Computed values

formula  symmetry  case  theory  remark  three-axis-averaged transverse orbital Δρ/ρ(0) at Bℓ = 100 T nm (ℓ the mean free path) [%]  three-axis-averaged transverse orbital Δρ/ρ(0) at Bℓ = 1000 T nm (ℓ the mean free path) [%]  orbital magnetoresistance with field parallel to current (average of three axes, B times mean free path = 100 T nm) [%]  orbital magnetoresistance with field parallel to current (average of three axes, B times mean free path = 1000 T nm) [%]
NbNiGe  Pnma  r2SCAN cell and atomic positions, with c > a > b  r2SCAN + Boltzmann transport with a constant mean free path  not checked against measurements  2.1  43  1.3  22
Ti2Ni-type Hf$_{2}$Co  -  r2SCAN-optimized geometry  r2SCAN with spin–orbit coupling + Boltzmann transport with a constant mean free path  not checked against measurements  1.9  47  0.39  4.0